First-principles data

crystal  system  theory  remark  energy barrier measured from the isolated adsorbed reactants [eV]
reaction Ir(hfac)(CO)2* + O* → Ir(CO)2* + CF3C(O)2CHC(CF3)O* on Ir(111)  hfac: hexafluoroacetylacetonate  RPBE//rev-vdW-DF2  only an estimate, as no saddle converged  1.84
surface step CHCHCHCC* + O* → CCHCHCC* + OH* on the (111) face of molybdenum  -  r²SCAN+rVV10//rev-vdW-DF2  the same calculation in rev-vdW-DF2 missed its lab check  0.92
surface step CH<sub>3</sub>NCH* + O* → CH<sub>3</sub>NC* + OH* on the (111) face of copper  -  r²SCAN+rVV10//rev-vdW-DF2  the same calculation in rev-vdW-DF2 missed its lab check  0.85
the reaction CH2CHCH2* + O* → CH2CHCH* + OH* on Ni(111)  -  rev-vdW-DF2  this method missed its lab check  1.23
reaction of adsorbed NH with adsorbed O to give adsorbed OH and adsorbed N on the (110) surface of CoAl terminated by both Al and Co  -  RPBE//rev-vdW-DF2  -  1.41
surface reaction between Al(CH<sub>3</sub>)<sub>3</sub>* and RhF<sub>6</sub>* giving Al(CH<sub>3</sub>)<sub>3</sub>F* and RhF<sub>5</sub>* on rhodium (111)  -  RPBE//rev-vdW-DF2  a lower minimum lies just before the saddle; only an estimate, as no saddle converged; further bonds break past the saddle  0.27
elementary step Rh(CH<sub>3</sub>CH(CH<sub>2</sub>)CH<sub>3</sub>)(CO)<sub>2</sub>* + H* → Rh(CO)<sub>2</sub>* + CH<sub>3</sub>CH(CH<sub>3</sub>)CH<sub>3</sub>* over RhAl(110) with mixed Al/Rh termination  -  optB88-vdW//rev-vdW-DF2  the same calculation in rev-vdW-DF2 missed its lab check  0.64
Ti(CH<sub>3</sub>)Cl<sub>3</sub>(ads) + AlH<sub>3</sub>(ads) → Ti(CH<sub>3</sub>)Cl<sub>2</sub>(ads) + AlH<sub>3</sub>Cl(ads) on Al-terminated γ-TiAl(110)  -  r²SCAN+rVV10//rev-vdW-DF2  the same calculation in rev-vdW-DF2 missed its lab check; the slab's lower magnetic state isn't used  1.29
H* + Nb(CH<sub>3</sub>O)<sub>5</sub>* → CH<sub>3</sub>OH* + Nb(CH<sub>3</sub>O)<sub>4</sub>* on Si-terminated NbSi<sub>2</sub>(10-12)  -  rev-vdW-DF2  this method missed its lab check; the barrier may be far too high, as the path may not begin at the reactant's lowest pose  1.40
Al(N(CH<sub>3</sub>)<sub>2</sub>)3* + CuI* → Al(N(CH<sub>3</sub>)<sub>2</sub>)3I* + Cu* on the Al-terminated θ-CuAl<sub>2</sub>(001) surface  -  r²SCAN+rVV10//rev-vdW-DF2  the same calculation in rev-vdW-DF2 missed its lab check; the saddle is only one stage's, and another may be higher; DFT didn't follow the whole path  1.52
surface step CH<sub>3</sub>C(CH)CHC(C)CH<sub>2</sub>* + O* → CH<sub>3</sub>C(C)CHC(C)CH<sub>2</sub>* + OH* on the (10-15) face of ruthenium  -  rev-vdW-DF2  this method missed its lab check; a much lower path may exist  1.88
Al(C<sub>2</sub>H<sub>5</sub>)<sub>3</sub>I* + ScI<sub>2</sub>* → Al(C<sub>2</sub>H<sub>5</sub>)<sub>2</sub>I* + Sc(C<sub>2</sub>H<sub>5</sub>)I<sub>2</sub>* on Al<sub>3</sub>Sc(111) (Al/Sc termination)  -  rev-vdW-DF2  this method missed its lab check; the saddle is only one stage's, and another may be higher; DFT didn't follow the whole path  0.40
formation of Ir(CO)<sub>3</sub>* and AlCl* from IrCl(CO)<sub>3</sub>* and Al* on the Al/Ir-terminated IrAl (110) facet  -  RPBE//rev-vdW-DF2  only an estimate, as no saddle converged; the top lies below the separated reactants or products  -0.09
reaction of adsorbed HCl with adsorbed O to give adsorbed OH and adsorbed Cl on the (110) surface of NiAl terminated by both Al and Ni  -  r²SCAN+rVV10//rev-vdW-DF2  the same calculation in rev-vdW-DF2 missed its lab check; a lower minimum lies just before the saddle; the top lies below the separated reactants or products  -0.13
surface step CH<sub>2</sub>C* + O* → CHC* + OH* on the (110) face of tungsten  -  rev-vdW-DF2  this method missed its lab check; a lower path, on which other bonds change too, may exist  1.50
the reaction NH3* + Cl* → NH2* + HCl* on Al-terminated Al3Ti(110)  -  r²SCAN+rVV10//rev-vdW-DF2  the same calculation in rev-vdW-DF2 missed its lab check; a lower minimum lies just before the saddle  1.51
surface step NiCl* + H* → Ni* + HCl* over Si-terminated NiSi<sub>2</sub>(111)  -  rev-vdW-DF2  this method missed its lab check; the path may rise further; only an estimate, as no saddle converged  1.24
reaction of adsorbed HI with adsorbed O to give adsorbed OH and adsorbed I on the (111) surface of NiSi terminated by both Ni and Si  -  RPBE//rev-vdW-DF2  -  0.16
the reaction CH* + O* → OH* + C* on Co(0001)  -  rev-vdW-DF2  this method missed its lab check  1.62